{"formula": "Rb2TeAt6", "sg": "I4/m", "case": "(101) surface, 13.5 Å film", "xc": "HSEsol", "theoretical E_g (direct) [eV]": 1.834}
{"formula": "BrCs4F3", "sg": "Pmmm", "xc": "r2SCAN", "electron band mass [m_e]": 0.43}
{"formula": "Mg2Pb2S5Sn", "sg": "R-3m", "case": "(11-20) face, film thickness 5.9 Å", "xc": "HSE06", "theoretical E_g (direct) [eV]": 0.957}
{"formula": "Pt2Co5Rh3Ni6", "sg": "C2", "xc": "PBEsol", "heat of formation [eV/atom]": 0.02}